Crystal & System & Theory & Remark & Result \\
\hline
conversion of adsorbed Hf(NH$_2$)F$_2$ and adsorbed hydrogen into adsorbed Hf(NH$_2$)F and adsorbed HF on Hf/N-terminated HfN(100) & - & harmonic transition-state theory on r²SCAN+rVV10//rev-vdW-DF2 & the same calculation in rev-vdW-DF2 missed its lab check on barriers; freeing the products takes more than this barrier; only an estimate, as no saddle converged; a reactant or product has no intact minimum & log10 of the forward rate constant in s⁻¹ at 200 °C, per site at unit coverages -19.6; log10 of the forward rate constant in s⁻¹ at 300 °C, per site at unit coverages -14.0; log10 of the forward rate constant in s⁻¹ at 400 °C, per site at unit coverages -10.0 \\
reaction HI* → H* + I* on Ru(0001) precovered with 1.9 (MeCp) per nm² & in-plane cell area 1.59 nm² & harmonic transition-state theory on rev-vdW-DF2 & this method missed its lab check on clean surfaces' barriers & log10(k$_f$/s⁻¹) at 200 °C 10.7; log10(k$_f$/s⁻¹) at 300 °C 11.1; log10(k$_f$/s⁻¹) at 400 °C 11.3; log10 of the reverse rate constant in s⁻¹ at 300 °C, per site at unit coverages -9.3 \\
loss of one H atom from adsorbed HCHO to the Rh(111) surface, leaving HCO* and H*, at a CH$_2$CHCH$_2$ precoverage of 3.0 per nm² & in-plane cell area 1.01 nm² & harmonic transition-state theory on RPBE//rev-vdW-DF2 & - & log10(k$_f$/s⁻¹) at 200 °C 13.0; log10(k$_f$/s⁻¹) at 300 °C 13.1; log10(k$_f$/s⁻¹) at 400 °C 13.1; log10 of the reverse rate constant in s⁻¹ at 300 °C, per site at unit coverages 7.3 \\
cyclo[CH(O)CHCH$_2$CH$_2$CHCH]* → cyclo[CH(O)CHCHCH$_2$CHCH]* + H* on Ir(100) & - & harmonic transition-state theory on rev-vdW-DF2 & this method missed its lab check on barriers & log10(k$_f$/s⁻¹) at 200 °C 9.6; log10(k$_f$/s⁻¹) at 300 °C 10.1; log10(k$_f$/s⁻¹) at 400 °C 10.5; log10 of the reverse rate constant in s⁻¹ at 300 °C, per site at unit coverages 4.3 \\